Crystal & Case & Theory & Remark & Stable charge across the gap of β-Ga2O3 [e] \\
\hline
Si on Ga's site near the interface of amorphous Al2O3 on β-Ga2O3(-201) & depth 2.3 Å in β-Ga2O3 (from interface 1) & TASK & one site in one model; shallow levels aren't counted & 1 \\